## Hf3Re2Zn [P4/mmm, No. 123]
r2SCAN results
shortest Hf–Re bond length: 2.77 angstrom
shortest Hf–Zn bond length: 2.89 angstrom

## K2CaMgF6 [P4/mmm, No. 123]
r2SCAN results
shortest Mg–F bond length: 1.96 angstrom
shortest Ca–F bond length: 2.13 angstrom
shortest K–F bond length: 2.95 angstrom

## C12H15ClN2O2S [P-1, No. 2]
r2SCAN+rVV10 results
shortest C–S bond length: 1.76 angstrom

## Na3LiTh2Se6 [C2/m]
r2SCAN+rVV10 results
shortest Th–Se bond length: 2.90 angstrom
shortest Li–Se bond length: 2.95 angstrom
shortest Na–Se bond length: 3.00 angstrom

## MgIn2TiO6 [R3, No. 146]
r2SCAN results
shortest Ti–O bond length: 1.90 angstrom
shortest Mg–O bond length: 2.02 angstrom
shortest In–O bond length: 2.09 angstrom

## Ti5TaRh2 [I4/mmm, No. 139]
r2SCAN results
shortest Ti–Rh bond length: 2.74 angstrom
shortest Ti–Ta bond length: 2.74 angstrom
nearest-neighbour Ti–Ti distance: 2.74 angstrom

## Li2Ag2HgF6 [C2/m]
r2SCAN results
shortest Li–F bond length: 2.00 angstrom
shortest Hg–F bond length: 2.30 angstrom
shortest Ag–F bond length: 2.36 angstrom

## Ca4SnSe5 [C2/m]
r2SCAN+rVV10 results
shortest Ca–Se bond length: 2.95 angstrom
shortest Sn–Se bond length: 3.00 angstrom

## NpBe13 [Fm-3c, No. 226]
r2SCAN results
nearest-neighbour Be–Be distance: 2.15 angstrom
shortest Np–Be bond length: 3.01 angstrom

## KPb2CuF8 [P-1]
r2SCAN results
shortest Cu–F bond length: 1.76 angstrom
shortest Pb–F bond length: 2.29 angstrom
shortest K–F bond length: 2.63 angstrom

## CsTlAsH [P3m1, No. 156]
r2SCAN+rVV10 results
shortest As–H bond length: 1.55 angstrom
shortest Cs–H bond length: 2.90 angstrom
shortest Tl–As bond length: 3.00 angstrom

## SrCuNpS3 [Cmcm, No. 63]
r2SCAN results
shortest Cu–S bond length: 2.32 angstrom
shortest Np–S bond length: 2.81 angstrom
shortest Sr–S bond length: 3.01 angstrom

## La2W2N5 [P4/mmm, No. 123]
r2SCAN results
shortest W–N bond length: 1.92 angstrom
shortest La–N bond length: 2.66 angstrom

## CaAgZn5 [Pnma]
r2SCAN results
nearest-neighbour Zn–Zn distance: 2.50 angstrom
shortest Ag–Zn bond length: 2.67 angstrom
shortest Ca–Zn bond length: 3.00 angstrom

## Cs4USe5 [I4, No. 79]
r2SCAN+rVV10 results
shortest U–Se bond length: 2.62 angstrom
shortest Cs–Se bond length: 3.49 angstrom

## La6Cu6O17 [P312, No. 149]
r2SCAN results
shortest Cu–O bond length: 1.84 angstrom
shortest La–O bond length: 2.16 angstrom